Computed values

With DFT (r2SCAN), we obtain for a vacant aluminum site next to oxygen-site nitrogen (Va_{Al}–N_{O}) in theta-aluminum(III) oxide (charge +4, at a 3-fold site of O, Cs symmetry, atom: the defect's N, with 3 O as neighbours) (remark: the structure may be metastable in r2SCAN) an Einstein frequency along the stiffest axis (all other atoms fixed) of 1227 cm⁻¹, an Einstein wavenumber along the intermediate principal axis (all other atoms fixed) of 1222 cm⁻¹ and a lowest principal Einstein frequency of the atom with the rest of the lattice held fixed of 663 cm⁻¹.

With DFT (r2SCAN), we obtain for fluorine in an interstitial position next to carbon-site oxygen (F_{i}–O_{C}) in 4H-carborundum (P63mc) (4H polytype, charge 0, Cs symmetry, atom: the defect's F, with 2 Si and 1 O as neighbours) (remark: may depend on the cell's size and k-points) an Einstein frequency along the stiffest axis (all other atoms fixed) of 531 cm⁻¹, an Einstein wavenumber along the intermediate principal axis (all other atoms fixed) of 424 cm⁻¹ and a lowest principal Einstein frequency of the atom with the rest of the lattice held fixed of 273 cm⁻¹.

With DFT (r2SCAN), we obtain for C on O's site next to C on O's site in HfO2 (Pca21) (charge 0, at a 4-fold site of O, C1 symmetry, atom: the other of the defect's two C, with 1 C, 4 Hf and 2 O as neighbours) an Einstein frequency along the stiffest axis (all other atoms fixed) of 1000 cm⁻¹, an Einstein wavenumber along the intermediate principal axis (all other atoms fixed) of 707 cm⁻¹ and a lowest principal Einstein frequency of the atom with the rest of the lattice held fixed of 409 cm⁻¹.

With RPBE at r2SCAN's lattice, we obtain for aluminum-site scandium next to nitrogen-site oxygen (Sc_{Al}–O_{N}) in w-aluminium nitride (charge -1, Cs symmetry, atom: the defect's O, with 3 Al and 1 Sc as neighbours) an Einstein frequency along the stiffest axis (all other atoms fixed) of 706 cm⁻¹.

Calculations on a vacant zirconium site next to oxygen-site chlorine (Va_{Zr}–Cl_{O}) in monoclinic zirconium(IV) oxide (charge -1, at a 3-fold site of O, C1 symmetry, atom: the defect's Cl, with 1 O and 2 Zr as neighbours) with PBEsol at r2SCAN's lattice yield an Einstein frequency along the stiffest axis (all other atoms fixed) of 425 cm⁻¹.